phosphorus incorporated at one lattice site of the silicon plane that terminates the (112) surface of tetragonal WSi2 by RPBE on rescaled rev-vdW-DF2 geometries (remark: the same calculation in rev-vdW-DF2 missed its lab check on pure metals) → substitution energy (P taken from gaseous PH3 minus 3/2 H2, Si returned to solid Si) -0.25 eV, segregation energy (from the like site 4.4 Å deep, negative if this site is favored) -0.49 eV
As substituting for Si at the coincidence interface of C54 TiSi2(001) with Si-terminated 3C-SiC(111), one solute atom in 0.59 nm², cells matched 3:7 at the surfaces, in-plane twist 10.7°, SiC strains 1.6% and 1%, abc setting ordered shortest to longest by r²SCAN (remark: this method missed its lab check; an idealized interface, with no sites tried inside the SiC; includes a transfer of charge that parted faces wouldn't have) → Rice-Wang change in the work of separation per solute atom (negative if embrittling) (solute on the SiC fracture surface) -0.42 eV, change in the work of separation per area (solute on the SiC fracture surface) -0.11 J/m²
gaseous CH2=CMeCOOMe⁺, doublet, cation of: methyl methacrylate by ωB97X-D3(BJ) → Hirshfeld charge on the CH2 group 0.34 e, lowest Hirshfeld spin population on one CH3 group 0.00, highest Hirshfeld spin population on one CH3 group 0.06, lowest Hirshfeld spin population on one O atom 0.00, highest Hirshfeld spin population on one O atom 0.32, lowest Hirshfeld spin population on one C atom that bears no H 0.02
diamond cubic Si (space group Fd-3m), vacancy of Si, in its lowest form at each charge by DD-r2SCAN (remark: the spin is unsure) → relaxation volume (charge 0) -21.1 Å³, slope of the formation energy with tensile biaxial strain in the (001) plane (charge 0, minimum over orientations) 46 meV/%, slope of the formation energy with tensile biaxial strain in the (001) plane (charge 0, maximum over orientations) 402 meV/%, slope of the formation energy with tensile strain under uniaxial stress along [110] (charge 0, minimum over orientations) 22 meV/%, slope of the formation energy with tensile strain under uniaxial stress along [110] (charge 0, maximum over orientations) 188 meV/%
the reactant complex of the gas-phase reaction Al(CH3CH(CH3)O)(CH3)2 + Si(NH2)(OSiH3)3 → Al(NHSi(OSiH3)3)(CH3CH(CH3)O)(CH3) + CH4, singlet; second reactant: a molecular model of an amino group on oxide; surface modeled: silicon oxynitride by ωB97X-D3(BJ) → Al-C distance (bond that the reaction breaks) 1.97 Å, Al-C Mayer bond order (bond that the reaction breaks) 1.16, H-N distance (bond that the reaction breaks) 1.02 Å, H-N Mayer bond order (bond that the reaction breaks) 0.90, Al-N distance (bond that the reaction forms) 2.04 Å, Al-N Mayer bond order (bond that the reaction forms) 0.56
neutral gas-phase Te atom, energetically lowest solution found without spin restriction by scalar-relativistic r2SCAN → net number of unpaired spins 2, highest occupied orbital energy -5.50 eV
bond scission of adsorbed CH3C(CH)CHC(CH2)CH3 that gives CH3C(CH)CHC(CH)CH3* and H* on ruthenium (10-15) by harmonic transition-state theory on r2SCAN+rVV10//rev-vdW-DF2 (remark: the same calculation in rev-vdW-DF2 missed its lab check on barriers) → log10 of the forward rate constant in s⁻¹ (200 °C) 9.2, log10 of the forward rate constant in s⁻¹ (300 °C) 9.8, log10 of the forward rate constant in s⁻¹ (400 °C) 10.3, log10 of the backward rate constant in s⁻¹ (300 °C, per site at unit coverages) 6.1
SiO2 on Si(001) under 1.5% biaxial compression, O atom (bonded to 2 Si at 1.63 to 1.65 Å with an angle of 132°; 3.3 Å from the defect's centre; 1.8 Å into the amorphous SiO2 from the interface) at an O vacancy (charge 0; 0.4 Å into the Si from the interface) in a stack by PBEsol ΔSCF on HSE06 geometries (remark: atoms' shifts narrowly missed their lab check; one small model of the interface) → core-level O 1s binding-energy shift (relative to the mean line inside the amorphous SiO2 without the defect) -0.78 eV, initial-state part of the O 1s shift (relative to the mean line inside the amorphous SiO2 without the defect) 0.12 eV, final-state (screening) part of the O 1s shift (relative to the mean line inside the amorphous SiO2 without the defect) -0.90 eV
short-circuited Ru(0001)/Pca2_1-Hf0.5Zr0.5O2(111)/Ru(0001) heterostructure, 6 cation planes thick, ordered alloy, hcp Ru strained to fit the film, abrupt single-domain model, polarization counted from cubic fluorite, with 1/2 O added and 1/2 H added for each outermost cation at its top interface, polarized toward the top interface, at the interface that the polarization points away from by r2SCAN+rVV10 (remark: not checked against measurements; the film became distorted at an interface) → areal density of contacts from the film's Hf to the electrode's Ru 15.5 per nm², shortest length of contacts from the film's Hf to the electrode's Ru 3.01 Å, mean length of contacts from the film's Hf to the electrode's Ru 3.44 Å
aqueous conversion of [RuO(NH3)(H2O)4]²⁺ (octahedral, triplet) to [Ru(NH3)(OH)2(H2O)3]²⁺ (octahedral, singlet), balanced with H2O(l) by PBE0-D3(BJ)/SMD//B3LYP-D4 with no outer waters (remark: not checked against measurements) → standard Gibbs energy change at 25 °C 31.3 kJ/mol
Hf(NEtMe)4 adsorbed on Ge(100)-(2×1), with one H on each dimer atom, 0.39 intact molecules per nm² by r2SCAN+rVV10 → shortest nonbonded distance from adsorbate Hf to surface H 3.33 Å
wurtzite AlN alloyed with Er at 41.7% of the cation sites, 0 GPa, Al28Er20N48 quasirandom supercell, single configuration by r2SCAN+rVV10 → effective coordination number of Al 3.9, mean bond length of Al 1.926 Å, effective coordination number of Er 4.0, mean bond length of Er 2.211 Å, effective coordination number of N 3.4, mean bond length of N 1.992 Å
bixbyite In2O3 (space group Ia-3), N on O's site next to interstitial F, charge -1, spin 1/2, about C1 symmetry, nucleus: In with 5 O at 2.14 to 2.29 Å and 1 N at 2.18 Å, 2.18 Å from the atom with the most spin by PBEsol on HSE06 geometries (remark: a lower, rearranged state exists; the sign means little, as η is near 1) → quadrupole coupling eQVzz/h of ¹¹⁵In 85.6 MHz
monoclinic HfO2 (space group P21/c), Ni on Hf's site, net spin 1 μB at charge +1 and 2 μB at charge 0 by HSE06 (remark: the same atoms are lower as another defect; the spin is unsure) → mass-weighted displacement ΔQ between the charge states (+1/0) 2.18 amu^½ Å, largest displacement of an atom between the charge states (+1/0) 0.25 Å
diamond (C), complex of a substitutional N impurity and a single vacancy, charge -2, spin 1/2, about Cs symmetry, nucleus: C with 4 C at 1.53 to 1.55 Å, 2.45 Å from the atom with the most spin, mean of 2 alike, the lower in isotropic coupling's size of 2 such by r2SCAN on HSE06 geometries → net spin on the atom (in its Voronoi cell) 0.022 electrons
Al-terminated NiAl(100) slab with P substituted at one Al site 2.9 Å below the surface by rev-vdW-DF2 (remark: this method missed its lab check on pure metals; reference state: run without spin, though it may be magnetic) → segregation energy (from the like site 5.7 Å deep, negative if this site is favored) 0.10 eV
β-Si3N4(0001) with a mixed termination of 6.0 OH nm⁻² and 6.0 NH nm⁻², etch step (*N)2(*NH)Si(OH) + HF(g) + HF(g) → (*N)2SiF(OH)···*NH2 + HF(g) (HF adding across the Si-N back bond (to *NH), with a second HF as the proton's relay), simulation cell of 1.50 nm² by HSE06-D3(BJ)//r2SCAN+rVV10 with a CCSD(T) cluster correction (remark: r2SCAN+rVV10 missed its lab check on barriers; a higher saddle may lie on the way; the surface is metastable, as it has a lower form) → activation barrier (from the adsorbed state) 1.04 eV, transition-state energy (relative to the separated reactants) 0.04 eV, reverse barrier (from an intermediate) 0.67 eV, overall barrier (largest rise from any state to a later one, desorption included) 1.52 eV
indium gallium oxide (amorphous, 1 In per 1 Ga), O atom (bonded to 2 In and 1 Ga; 2.72 Å from the defect) at interstitial H (charge -1; as H on metal; nearest metals In at 1.8 Å, Ga at 2.3 Å, Ga at 2.9 Å, In at 3.0 Å and Ga at 3.2 Å) by LAK on r2SCAN geometries (remark: such values missed their lab check; a learned potential made the glass; usually not the lowest form at this charge) → quadrupole coupling C_Q of ¹⁷O 4.65 MHz
substitutional Ni at a site 1.8 Å below the Cu(100) surface by rev-vdW-DF2 → height of Ni above the clean surface's top atoms -1.75 Å, displacement of Ni from the lattice site 0.01 Å, distance from Ni to the nearest Cu 2.49 Å, Bader charge of Ni -0.07 e, largest displacement of a host atom 0.02 Å
orthorhombic Pca2_1 HfO2 with Gd and Ge on 12.5% and 6.25% of the cation sites and compensating V_O on 3.12% of the O sites, 0 GPa, Hf26Gd4Ge2O62 quasirandom supercell, single configuration by r2SCAN+rVV10 → mean Bader charge of Gd 2.21 e, mean Bader charge of Hf 2.72 e, mean Bader charge of Ge 2.48 e, mean Bader charge of O -1.36 e
the gas-phase dissociation HfH2F2⁺ (rearranged) → HfHF2 + H⁺ by ωB97M-V//ωB97X-D3(BJ) (remark: not checked against measurements) → dissociation energy at 0 K 7.50 eV
gas-phase DI channel e⁻ + FNO → 2e⁻ + NF⁺ + O by B2GP-PLYP-D3(BJ)//ωB97X-D3(BJ) (remark: not checked against measurements) → thermochemical threshold energy at 0 K 17.91 eV
gas-phase reaction Ni(Me-amd)2 → Ni(Me-amd)(CH3) + CH3NCNCH3, Me-amd: N,N'-dimethylacetamidinate by ωB97M-V//PBE0-D3(BJ) (remark: this method missed its lab check on main-group barriers; the saddle lies below the separated products; a bond opens before this saddle, over an unknown barrier; the products need a change of spin) → activation enthalpy at 298 K (one step) 227.5 kJ/mol
amorphous oxide with a metal composition of In:Ga:Zn = 1:3:6, O atom (neighbours Ga at 1.85 Å (which has 4 O), Ga at 1.86 Å (3 O), Zn at 2.07 Å (5 O); 3.06 Å from the defect) at an O vacancy (charge +1; the missing O was bonded to 2 Ga and 1 Zn; nearest metals Ga at 1.1 Å, Ga at 2.1 Å, Zn at 2.4 Å, Zn at 3.1 Å and Zn at 3.6 Å) by r²SCAN (remark: not checked against measurements; a learned potential made the glass; this form is never the stable one in HSE06) → isotropic ¹⁷O hyperfine coupling -35.3 MHz, principal ¹⁷O hyperfine value (smallest in size) -18.9 MHz, principal ¹⁷O hyperfine value (middle in size) -19.5 MHz, principal ¹⁷O hyperfine value (largest in size) -67.6 MHz